Computed values

Task: estimate the r2SCAN, from the elastic constants result for CeMgN₂ [R3̄m].
Answer: polycrystalline longitudinal sound velocity 6.15 km s⁻¹, transverse elastic wave velocity v_t of the polycrystalline material 3.22 km s⁻¹ and Debye temperature (T_D) derived from the elastic tensor 437 K

Q: What does r2SCAN, from the elastic constants give for monoclinic ThC₂?
A: The polycrystalline longitudinal sound velocity is 4.62 km s⁻¹, the transverse elastic wave velocity v_t of the polycrystalline material is 2.39 km s⁻¹ and the Debye temperature (T_D) derived from the elastic tensor is 308 K.